Ba₂N₂Ni [Fmmm] was studied in optB88-vdW (remark: doubtful: it includes the strain energy of another functional's geometry), where its formation energy equals -0.84 eV per atom.
Within revTPSS, Ir₃W [Pm-3m] (remark: doubtful: it includes the strain energy of another functional's geometry) is found to have a formation energy of -0.28 eV per atom.
Within rVV10, ClH₂I₃Lu₂ [P3m1] is found to have a formation energy of -1.47 eV per atom.
ScInGa2N4 [I-4] was studied in PET-MAD-S 1.6 (machine-learned potential), where its formation energy equals -0.79 eV per atom.
Cl₆CsNaSn₂ [R3] was studied in AM05 (remark: doubtful: it includes the strain energy of another functional's geometry), where its formation energy equals -1.34 eV per atom.
Cd₅Te₇Zn₂ [Imm2] was studied in DFT-LDA (remark: doubtful: it includes the strain energy of another functional's geometry), where its formation energy equals -0.36 eV per atom.
NSnZr₂ [R-3m] was studied in DFT-LDA (remark: doubtful: it includes the strain energy of another functional's geometry), where its formation energy equals -1.35 eV per atom.
Within HSE06 hybrid DFT, TaPd [P4/mmm] is found to have a formation energy of -0.35 eV per atom.